First-principles data

Compound; System; Method; Remark; Result
an extra La atom in amorphous TaB2; relaxed from the largest voids, mean over sites; r2SCAN meta-GGA; a learned potential made the glass; "La Bader charge in the transition state for the lowest-barrier migration hop 1.04 e; volume of the Bader basin of La at the easiest hop's saddle 18.6 Å³; magnetic moment of La at the saddle point of the lowest-barrier hop 0 μB; minimum La–neighbour separation at the saddle point of the most facile hop 2.53 Å"
La atom inserted into amorphous Si4O5N2; in charge state +1, mean value across supercells; r2SCAN meta-GGA; a learned potential made the glass; "atoms-in-molecules charge of La at the migration TS 2.29 e; total spin moment at the transition state (TS) of the hop 0.0 μB; d_NN(La) at the migration transition state 2.22 Å; strain energy of the glass at the transition state of migration 8.62 eV"